Formula; Space group; System; Method; Remark; Result
the aqueous equilibrium [Zn(H2O)6]²⁺ + C2H6O7P2²⁻ ⇌ [Zn(C2H6O7P2)(H2O)4] + 2 H2O; -; ligand, in any protonation state: 1-hydroxyethane-1,1-diphosphonate; LC-ωPBE-D3(BJ)/SMD//B3LYP-D4 with no outer waters; "the same calculation in ωB97M-V/SMD missed its lab check; the method's mean absolute error on like measurements is 10.4 log units"; log₁₀ K_bind (25 °C) 15.1
vitreous Al2SiO5; -; reaction Si-O + H2 → Si-H + H-O of one molecule with one Si-O bond, at one 1.64 Å bond picked as typical, with the attacked Si bonded to 4 O, and the leaving O to 1 Si and 2 Al at angles of 128° and 132° to the bond; r²SCAN+rVV10; "not checked against measurements; a learned potential made the glass; the search is unsure in glasses with a metal"; energy of the pre-reaction complex relative to the gas-phase molecule and the bare glass 0.08 eV
h-boron nitride; P6_3/mmc; aluminum–silicon defect pair (Al_B–Si_B), at the measured lattice, charge 0, spin 1/2, about C1 symmetry, nucleus: Al with 4 N at 1.75 to 2.07 Å, part of the defect, 2.78 Å from the atom with the most spin; hybrid DFT (HSE06); the isotropic part lacks core polarization; "²⁷Al Fermi contact coupling A_iso -3.87 MHz; axial part b of the aluminum-27 hyperfine interaction (A∥ = A_iso + 2b) 0.64 MHz"
cubic vanadium; Im-3m; in tension along [100], other stresses relaxed; DFT (r2SCAN); past the first instability in r2SCAN; lateral strain ε_lat parallel to [010] at 20% axial extension -6.1 %
amorphous multicomponent oxide with In, Ga and Zn cations in a mole ratio of 4:2:3; -; "In atom (with a share of the trapped electrons; neighbours O at 2.15, 2.17, 2.18, 2.22 and 2.38 Å; nearest metal In at 3.16 Å; 1.99 Å from the defect) at an O vacancy holding one H (charge -1; as H on metal; the missing O was bonded to 3 In and 1 Zn; nearest metals In at 2.0 Å, In at 2.0 Å, Zn at 2.3 Å, In at 2.7 Å and Zn at 3.2 Å)"; LAK ΔSCF on r²SCAN geometries; "not checked against measurements; a learned potential made the glass; it may ionize in a larger cell; metals trap two of the electrons, and in HSE06 such forms are almost never as stable as charge +1; without the cell's charged background, about 0.2 eV higher per unit of positive charge"; In 3d core-level binding energy shift relative to the In average in the defect-free film -0.94 eV
amorphous indium zinc oxide with an atomic In:Zn ratio of 1:2; -; "O atom (bonded to 1 In and 3 Zn; 2.91 Å from the defect) at interstitial H (charge -1; as H on metal; nearest metals Zn at 1.8 Å, In at 1.9 Å, In at 2.3 Å, Zn at 2.8 Å and Zn at 3.2 Å)"; DFT (r2SCAN); "such values missed their lab check; a learned potential made the glass; usually not the lowest form at this charge; includes a lasting rearrangement of the glass"; "¹⁷O quadrupole coupling constant (C_Q) -1.40 MHz; electric-field-gradient (EFG) asymmetry η 0.71"
CH3C(N)NC adsorbed on the Al/Ru termination of RuAl(110); -; -; rev-vdW-DF2; this method missed its lab check; E_form (ref. CH4(g), NH3(g), H2(g)) 3.26 eV
am-Al2O3 with a surface OH concentration of 7.2 per nm²; -; "N atom (in C16H41HfN4; bonded to H, 2 C and Hf) of reacted Hf(NEt2)4 (turned into C16H41HfN4 (with H from the slab, on O)), coverage 0.45 per nm²"; r²SCAN ΔSCF on r²SCAN+rVV10 geometries; "not checked against measurements; one small patch, and a learned potential made the glass; the surface is metastable, as it has a lower form; other products may be lower"; "N 1s XPS chemical shift relative to N bonded to 2 C and Hf in gaseous TDEAH, Hf(NEt2)4 1.70 eV; initial-state part of the N 1s shift (relative to N bonded to 2 C and Hf in gaseous Hf(NEt2)4) 1.68 eV; final-state (screening) part of the N 1s shift (relative to N bonded to 2 C and Hf in gaseous Hf(NEt2)4) 0.02 eV"
cubic platinum dialuminide; Fm-3m; fluorite-type structure, in shear on (110) along [1-10], other stresses relaxed; DFT (r2SCAN); past the first instability in r2SCAN; "minimum eigenvalue of the acoustic tensor at 14% shear strain -14.2 GPa; minimum eigenvalue of the acoustic tensor at 17.5% shear strain -31.0 GPa; minimum eigenvalue of the acoustic tensor at 28% shear strain -42.2 GPa; minimum eigenvalue of the acoustic tensor at 42% shear strain -105.2 GPa"
HfH(NH2)CpCl2 adsorbed on Hf/N-terminated HfN(100); -; -; rev-vdW-DF2; -; "longest C-C bond length in the adsorbate 1.42 Å; longest Hf–Cl bond in the adsorbed species 2.65 Å; intra-adsorbate Hf–H bond length 1.93 Å; intra-adsorbate Hf–N bond length 2.23 Å"
B on C's site with added H near the interface of SiO2 on the polar faces of 4H-SiC; -; 6.4 Å into the 4H-SiC from interface 1, the Si face, (0001), of 4H-SiC against SiO2; TASK; "one site in one model; shallow levels aren't counted; the passivant doesn't stay bonded at the defect"; "stable charge state q at E_F = E_V (4H-SiC) 0.00 e; stable charge state at the CBM of 4H-SiC -2 e"
IrF6 adsorbed on Si-terminated IrSi(011) (axes b < a < c) precovered with 7.6 Cl per nm²; -; 1.57 nm² cell; rev-vdW-DF2; "this method missed its lab check on clean surfaces; it may split as it lands"; adsorption energy difference from the bare surface (positive if weaker) 1.98 eV
cubic diamond (carbon); -; substitutional beryllium impurity, charge +1, spin 3/2, about Td symmetry, nucleus: C with 4 C at 1.51 to 1.55 Å, 2.53 Å from the atom with the most spin, mean of 12 alike; PBEsol on HSE06 geometries; -; "¹³C isotropic hyperfine parameter a_iso -1.10 MHz; axial component b of the carbon-13 hyperfine tensor (A∥ = a + 2b) 1.05 MHz; local spin population from Voronoi analysis 0.028 electrons"
reaction CpNi(NO)(g) + HCOOH(g) → Ni(HCOO)(NO)(g) + C5H6(g); -; -; ωB97X-D3(BJ); spin-contaminated; "entropy of activation at 298 K and 1 bar (singlet pathway, from separated reactants) -141.9 J/(mol K); zero-point energy correction to the activation enthalpy from separated reactants (singlet pathway) -15.0 kJ/mol"
cation-deficient wurtzite Zn0.67Mg0.33O with 4.17% of cation sites vacant to compensate Ge on 4.17% of cation sites; -; stress-free, one quasi-random Zn28Mg16Ge2O48 cell, uniform polarization reversal through the layered hexagonal structure; DFT (r2SCAN); not checked against measurements; "polarization switching barrier 32.1 meV per formula unit; energy of the switched state referenced to the as-built state, dopants staying on the same sites -2.8 meV per formula unit; switched charge density along c divided by two (P_s) 79.1 μC cm⁻²"
H3PO4-assisted hydrolysis of the Si–O bond in SiF3-OH in water; -; 3 further explicit waters, etchant at 1 mol/L, associative path; ωB97M-V/SMD//B3LYP-D4; this method missed its lab check; "electronic energy of TS4 (Si–O bond cleavage) relative to the separated reactants -34.7 kJ/mol; product complex (PC) electronic energy relative to infinitely separated reactants -43.2 kJ/mol"